Zn5MgSr (No. 119) / PET-MAD-S 1.6 (machine-learned potential) / volume: 18.5 Å³ per atom
HgCu2SiSeS2Te (No. 8), -1.5% uniaxial strain along [100] / SevenNet-l3i5 (machine-learned potential) / energy relative to the unstrained cell: 1.220 meV/atom / uniaxial stress, positive in tension: -1.141 GPa